Compound, Space group, System, Method, Remark, Electron effective mass [electron masses]
Ga3AlP2Sb2, No. 8, -, r²SCAN, -, 0.12
Zn4SeSTe2, P3m1, 1 + 1 superlattice, PBE, -, 0.10
ZrSnSSe3, No. 156, "SL with (m, n) = (2, 2)", PBE+D3(BJ), doubtful: the gap is so narrow that the bands may be inverted, 0.45
In2AlGaP2As2, No. 6, "SL with (m, n) = (3, 3)", MS2, -, 0.08
Zn2TeS, No. 115, -, PBE, -, 0.11
CdMgZn2Se4, P-42m, -, vdW-DF, -, 0.12
LaTeF, P63mc, -, r²SCAN, doubtful, 1.46
Zn4TeSeS2, No. 6, "SL with (m, n) = (2, 2)", PBEsol, -, 0.13